At the r2SCAN level, neutral He at an interstitial site in AlNiTa4 (P4/mcc, No. 124) (24 atoms per supercell) shows a largest atomic shift in the host crystal of 0.184 Å.

At the HSE06 level, the neutral F self-interstitial in Ge3PO4F3 (P1, No. 1) (33 atoms per supercell) shows a largest atomic shift in the host crystal of 0.847 Å.

At the r2SCAN level, neutral He at an interstitial site in Ga4PtRu2 (I4/mmm, No. 139) (28 atoms per supercell) shows a largest atomic shift in the host crystal of 0.081 Å.

At the r2SCAN level, a neutral In vacancy (site 5 of 7) in In7N2PAs4 (Imm2, No. 44) (28 atoms per supercell) shows a largest atomic shift in the host crystal of 0.776 Å.

At the PBEsol level, the neutral O self-interstitial in NbAlSr2O6 (I4/m, No. 87) (40 atoms per supercell) shows a largest atomic shift in the host crystal of 0.458 Å.

At the r2SCAN level, the neutral S self-interstitial in Ba2S (P4/nmm, No. 129) (24 atoms per supercell) shows a largest atomic shift in the host crystal of 0.089 Å.

According to r2SCAN, neutral N at an interstitial site in Cr2WTa (P4/mmm, No. 123) (32 atoms per supercell) has a largest atomic shift in the host crystal of 0.272 Å.

At the r2SCAN level, a neutral Pd interstitial in Pd3S4 (Fd-3m) (56-atom cell) shows a largest atomic shift in the host crystal of 0.368 Å.

At the r2SCAN level, the neutral Sr self-interstitial in Bi2Sr4Sb (I-42d, No. 122) (28 atoms per supercell) shows a largest atomic shift in the host crystal of 0.412 Å.

According to r2SCAN, the neutral As self-interstitial in Ga4In4As3Sb5 (Pmm2, No. 25) (32 atoms per supercell) has a largest atomic shift in the host crystal of 1.397 Å.

At the r2SCAN level, the neutral In self-interstitial in InZr2S4 (P2/m, No. 10) (28 atoms per supercell) shows a largest atomic shift in the host crystal of 0.097 Å.

At the r2SCAN level, neutral O at an interstitial site in Zn4Hg2SeTe5 (P3m1, No. 156) (36 atoms per supercell) shows a largest atomic shift in the host crystal of 0.500 Å.

At the r2SCAN level, the neutral Tl self-interstitial in FeTlS2 (C2/m, No. 12) (32 atoms per supercell) (remark: doubtful) shows a largest atomic shift in the host crystal of 1.552 Å.

According to r2SCAN, a neutral O interstitial in Ag14InSn (P4/mmm) (32-atom cell) has a largest atomic shift in the host crystal of 0.247 Å.

According to r2SCAN, neutral F at an interstitial site in SnIn2MnO6 (R-3, No. 148) (30 atoms per supercell) (remark: not the ground state; doubtful: the cells may differ in a second way, such as a distortion that only some of them made, so their differences needn't come from the stated change) has a largest atomic shift in the host crystal of 1.226 Å.

According to r2SCAN, a neutral O interstitial in Y5InGa2 (I4/mcm) (32-atom cell) has a largest atomic shift in the host crystal of 0.152 Å.

According to r2SCAN, a neutral O vacancy in Rh2SrO6 (P-31m, No. 162) (27 atoms per supercell) has a largest atomic shift in the host crystal of 0.253 Å.

According to r2SCAN, a neutral Mn-on-Co antisite in CrMn2Co (P4/mmm) (32-atom cell) (remark: doubtful) has a largest atomic shift in the host crystal of 0.087 Å.

At the r²SCAN+rVV10 level, the neutral Pb self-interstitial in SnPb5S5Te (Cm, No. 8) (36 atoms per supercell) shows a largest atomic shift in the host crystal of 1.441 Å.

At the r2SCAN level, a neutral H interstitial in V6WMo (Amm2) (32-atom cell) shows a largest atomic shift in the host crystal of 0.087 Å.

According to r2SCAN, the neutral Sn self-interstitial in Sn3GaMg4 (P4/mmm, No. 123) (32 atoms per supercell) has a largest atomic shift in the host crystal of 3.222 Å.

According to r2SCAN, the neutral Si self-interstitial in Al3AuY3Si2 (P31m, No. 157) (27 atoms per supercell) has a largest atomic shift in the host crystal of 0.954 Å.

At the r2SCAN level, neutral H at an interstitial site in Al5Ta4 (I4/mmm, No. 139) (27 atoms per supercell) shows a largest atomic shift in the host crystal of 0.053 Å.

At the PBEsol level, a neutral B interstitial in SiO2 (P1) (24-atom cell) shows a largest atomic shift in the host crystal of 0.944 Å.

According to r2SCAN, a neutral La interstitial in BaLaTe2 (P63/mmc) (32-atom cell) has a largest atomic shift in the host crystal of 0.533 Å.

According to r2SCAN, the neutral Ga self-interstitial in GaIn3P3Sb (Amm2, No. 38) (32 atoms per supercell) has a largest atomic shift in the host crystal of 0.183 Å.

At the r2SCAN level, the neutral Sr self-interstitial in AgSr5O6 (C2/m, No. 12) (36 atoms per supercell) shows a largest atomic shift in the host crystal of 3.298 Å.

According to r²SCAN+D3(BJ), neutral Cu at an interstitial site in ordered GaTe0.375Se0.625 (Pm, No. 6) (32 atoms per supercell) has a largest atomic shift in the host crystal of 0.194 Å.

According to r2SCAN, neutral H at an interstitial site in La6SiP2Se3 (C2/m, No. 12) (36 atoms per supercell) has a largest atomic shift in the host crystal of 0.090 Å.

At the r2SCAN level, a neutral In vacancy (site 3 of 8) in In8Au5Sb2 (Cm, No. 8) (45 atoms per supercell) shows a largest atomic shift in the host crystal of 0.187 Å.

At the r2SCAN level, the neutral Pd self-interstitial in Sn2Au2Pd (C2/c, No. 15) (30 atoms per supercell) shows a largest atomic shift in the host crystal of 0.633 Å.

At the PBEsol level, the neutral Co self-interstitial in Co9Se8 (I4/mmm, No. 139) (34 atoms per supercell) shows a largest atomic shift in the host crystal of 0.172 Å.